First-principles data

dimerized Si0.5Ge0.5(100) with OH at the Si end and H at the Ge end of each dimer, on alternating sides of the row, etch step (*GeH)(*Si)2Si(OH) + HF(g) + H2O(g) → (*GeH)(*Si)SiF(OH) + *SiH + H2O(g) (HF breaking the Si-Si back bond, with H2O as the proton's relay), Si site with initial bond lengths Si–O 1.66 Å, Si–Si 2.35 and 2.36 Å, Si–Ge 2.47 Å, cleavage of the 2.35 Å bond, 1.22 nm² surface cell | r2SCAN+rVV10 (remark: this method missed its lab check on barriers; one random arrangement of the alloy; other bonds change too) | activation barrier (from the adsorbed state) 1.49 eV | transition-state energy (relative to the separated reactants) 0.15 eV | reverse barrier (from the adsorbed products) 1.47 eV | overall barrier (largest rise from any state to a later one, desorption included) 1.49 eV